When the removal of one surface atom as SiF4(g) on Si(111):F with one F on every top-layer Si atom, plus 6.9 adsorbed F per nm² (cell area 1.15 nm²) is calculated with rev-vdW-DF2//r²SCAN+rVV10 (remark: not checked against measurements; a rebuilt layer, which a real surface needn't reach; an upper bound), the ΔE$_{removal}$ at the most favorable site found, with any ligands drawn from the surface is 0.69 eV.